First-principles data

Within HSE06, Au substituting for Zn in zinc oxide (ZnO) (charge 0, spin 1/2, about Cs symmetry, nucleus: Zn with 4 O at 1.95 to 2.02 Å, 2.97 Å from the atom with the most spin, mean of 2 alike) (remark: the isotropic part lacks core polarization) is found to have a principal component of A(⁶⁷Zn) with the smallest absolute value of -6.19 MHz, an intermediate-magnitude principal value of the ⁶⁷Zn hyperfine tensor of -7.03 MHz and a principal component of A(⁶⁷Zn) with the largest absolute value of -8.39 MHz.